CHCHCHC on the (111) surface of copper was studied in rev-vdW-DF2, where its net charge of the adsorbed species by Bader analysis equals -0.82 e, its adsorbate-induced work function change, one adsorbate per 0.9 nm² equals -0.48 eV and its largest harmonic frequency of the adsorbed species equals 3010 cm⁻¹. Within DFT-r2SCAN, an O atom (bonded to 1 In and 2 Ga; 3.40 Å from the defect) at interstitial H (charge +1; as a hydroxyl; nearest metals In at 2.7 Å, Ga at 2.7 Å, In at 2.7 Å, Ga at 2.8 Å and In at 2.9 Å) in amorphous In-Ga-O with In:Ga = 1:1 (remark: such values missed their lab check; a learned potential made the glass; includes a lasting rearrangement of the glass) is found to have a ¹⁷O quadrupole coupling constant (C_Q) of 5.45 MHz and an asymmetry ηQ of the quadrupole coupling tensor of 0.41. Within CCSD(T)//PBE0-D3(BJ), the gas-phase reaction Ta(CH3O)5 → Ta(CH3O)3(HCHO) + CH3OH (remark: not checked against measurements) is found to have a ΔH_298K of reaction of 188.4 kJ/mol. Within transition-state theory on HSE06-D3(BJ)//r2SCAN+rVV10, MoO2Cl2 adsorbed on a full inhibitor layer of acetic acid (bound by AcOH + OH* → C2H3O2* + H2O; 4.5 per nm²), less one molecule per cell, on hydroxylated (-111) surface of monoclinic ZrO2, with 4.5 bridging OH groups per nm² (1.33 nm² cell) (remark: not checked against measurements; with estimated vibrations) is found to have an Arrhenius E_des for intact molecular desorption at 400 °C of 2.10 eV, a base-10 logarithm of the rate constant for desorption of the intact molecule in s⁻¹ at 250 °C of -1.7, a base-10 logarithm of the rate constant for desorption of the intact molecule in s⁻¹ at 400 °C of 2.9 and a base-10 logarithm of the rate constant for desorption of the intact molecule in s⁻¹ at 550 °C of 5.7. Within rev-vdW-DF2//r2SCAN+rVV10, the reaction SiH3(NiPr2) → SiH3* + NiPr2* (SiH3(NiPr2) = (diisopropylamino)silane) at a full inhibitor layer of butanethiol (bound by BuSH → C4H9* + S* + ½ H2; 2.7 per nm²) on bare W(110) (1.48 nm² cell) (remark: not checked against measurements; an unconfirmed saddle; the inhibitors move aside, over an unknown barrier) is found to have an ETS relative to the separated reactants of 0.47 eV, an activation barrier from the adsorbed state of 1.66 eV and a shift of the transition-state energy by the inhibitor, inhibited less uninhibited surface, each at its best site of 3.08 eV. An O atom (bonded to 4 In; 3.27 Å from the defect) at an O vacancy (charge 0; the missing O was bonded to 2 In and 2 Zn; nearest metals In at 1.4 Å, Zn at 2.0 Å, Zn at 2.0 Å, Zn at 3.3 Å and Ga at 3.3 Å) in a-InGaZnO4 (cooling rate 270 K/ps) was studied in DFT-r2SCAN (remark: not checked against measurements; a learned potential made the glass; the structure isn't a minimum in HSE06; includes a lasting rearrangement of the glass; with the core hole its sign may differ), where its O 1s XPS binding energy shift (initial-state approximation) referenced to the mean of all O sites in the defect-free film equals 0.21 eV and its initial-state O 1s core-level shift (CLS) from the same atom's binding energy in the pristine structure equals 0.08 eV. Within r2SCAN+rVV10, the reaction Mo(NtBu)2(NMe2)2 → Mo(NtBu)2(NMe2)* + NMe2* (Mo(NtBu)2(NMe2)2 = bis(tert-butylimido)bis(dimethylamido)molybdenum) at a full inhibitor layer of bis(dimethylamino)dimethylsilane (bound by SiMe2(NMe2)2 → SiC4H12N* + C2H6N*; 1.1 per nm²) on bare TiN(100) surface (1.78 nm² cell) (remark: not checked against measurements; a product has no bond to the surface, and might desorb) is found to have a reaction energy with the products still adsorbed, referenced to the separated reactants of -0.20 eV. A surface Mo atom (bonded to 10 Mo, and to W of the adsorbate; level with the adsorbate-free surface's top heavy atom; one of 2 alike) beside reacted WCl5 (split into ClW (on Mo) and 4 × Cl (on Mo)) on pristine molybdenum (110) substrate (coverage 0.89 per nm²) was studied in r2SCAN on r2SCAN+rVV10 geometries (remark: other products may be lower), where its initial-state Bader charge of Mo (no core hole) equals 0.00 e and its Bader charge of Mo with the core hole (hole charge included) equals -0.48 e. an O vacancy in a stack of amorphous HfO2 between TiN(001) electrodes (4.3 Å from the electrode's outer plane at interface 2, in the amorphous HfO2, at a site bonded to 3 Hf, 8.6×10¹³ per cm²) was studied in DFT-r2SCAN (remark: one site in one model; not checked against measurements), where its E^f at EF of the metal electrode, vs. O2 molecules equals 6.65 eV, its energy change on transferring O from this site to an interstitial site within the gate metal (negative if favorable) equals 8.24 eV, its oxygen scavenging energy of this site, with the O filling an existing N vacancy of the electrode (negative = favorable) equals 2.02 eV and its energy to move O from this site to the nearer interface (negative if favorable) equals 1.87 eV. Within HISS, the H interstitial at the a-SiO2/a-InGaZnO4 interface, structural model 2 (3.5 Å into the amorphous InGaZnO4 from interface 2, bonded to 1 O at charge +1, bonded to 1 Ga + 1 In at charge -1) (remark: one site in one model; not converged with the cell's size; a charge may be bound only by the small cell; its depth differs with its charge; the same calculation in HSE06 missed its lab check) is found to have an effective correlation energy U for defect charge q = 0 of -6.33 eV. Within ωB97M(2)//PBE0-D3(BJ), the gas-phase reaction ZrCl3(NHtBu) → ZrCl3 + NHtBu (remark: not checked against measurements) is found to have a DH_298 (bond dissociation enthalpy) of 409.4 kJ/mol. An O atom (bonded to 2 In and 2 Zn; 2.61 Å from the defect) at an O vacancy (charge +2; the missing O was bonded to 1 In and 3 Zn; nearest metals Zn at 2.3 Å, Zn at 2.3 Å, Zn at 2.5 Å, In at 2.5 Å and Zn at 3.0 Å) in amorphous In-Zn-O with In:Zn = 1:1 was studied in DFT-r2SCAN (remark: such values missed their lab check; a learned potential made the glass), where its ¹⁷O quadrupole coupling constant (C_Q) equals 3.08 MHz and its asymmetry ηQ of the quadrupole coupling tensor equals 0.65. Within DFT (LDA), wurtzite Al0.75Sc0.25N with Ga on 16.7% of the cation sites ((0001) film at -1% biaxial strain, one quasi-random Al28Sc12Ga8N48 cell) (remark: not checked against measurements) is found to have a lattice constant a of 3.175 Å and a unit-cell dimension along the c axis of 5.054 Å. Within optB88-vdW//rev-vdW-DF2, Ru(CH3C(CH)C(CH2)CH3)(CO)3(ads) on Ru(0001) (remark: the same calculation in rev-vdW-DF2 missed its lab check) is found to have a formation energy referenced to solid Ru and gas-phase CH4, H2O and H2 of 7.61 eV. Within ωB97X-D3(BJ), the transition state of the gas-phase protolysis Ru(C2H5)Cp(CO)2 + N2H4 → Ru(NH2NH)Cp(CO)2 + C2H6 (singlet path) is found to have a H-C distance (forming bond) of 1.44 Å and a Mayer bond order of the forming H-C bond of 0.43. Within r2SCAN + harmonic transition-state theory, a threefold-coordinated Si atom (O_3≡Si•) near the interface of SiO2 on Si(001) (model 3) (3.6 Å into the amorphous SiO2 from interface 2, total charge 0, reaction: Si• + HF → Si-F + H) (remark: one path at one site in one model; the released atom ends up bonded, not free; only H's modes are counted; no tunnelling; not checked against measurements) is found to have a kf,H/kf,D at 125 °C of 4.7 and a kf,H/kf,D at 400 °C of 2.6.